Simulation summary

AuGaSe2 in I-42m, (101) surface, 5.1 Å film | WC | theoretical direct band gap 1.854 eV